compound	case	theory	HOMO level [eV]	E_LUMO (possibly a diffuse state) [eV]	continuum-model energy of solvation [kJ/mol]	dipole moment (origin at the center of mass) [D]
aqueous [Y(SO4)(H2O)7]⁺	square antiprismatic, singlet, ligand bound by 1 sulfuryl O; ligand, in any protonation state: sulfate	ωB97M-V/SMD//B3LYP-D4 with no outer waters	-9.959	0.363	-660.2	36.44